Simulation summary

a free-standing (111) film of 4 cation layers cut from polar orthorhombic (Pca21) ZrO2, polar axis c, bare
functional: r²SCAN+rVV10
remark: not checked against measurements
energy of the uncleaved crystal above the bulk monoclinic phase (space group P21/c): 34.8 meV per cation
E_vac(P+ face) − E_vac(P− face): -1.07 eV

free-standing (110) slab of tetragonal (P42/nmc) HfO2 with 6 cation layers, indices referred to a 3.6 × 3.6 × 5.2 Å cell, 1 O adsorbed as peroxide per 26 Å² surface cell on each side
functional: HSE06 on r²SCAN+rVV10 geometries
remark: not checked against measurements
energy of the uncleaved crystal above the bulk monoclinic phase (space group P21/c): 154.7 meV per cation

free-standing (110) slab of tetragonal (P42/nmc) Hf0.5Zr0.5O2 with 6 cation layers, bare slab with cations ordered in alternating Hf and Zr planes, Miller indices for a 3.6 × 3.6 × 5.2 Å cell
functional: HSE06 on r²SCAN+rVV10 geometries
remark: not checked against measurements
energy of the uncleaved crystal above the bulk monoclinic phase (space group P21/c): 124.8 meV per cation